First-principles data

We ran DFT (r2SCAN) on MgPb2Sn3Te6 (C2/m) and found that its cell volume per atom is 32 Å³/atom.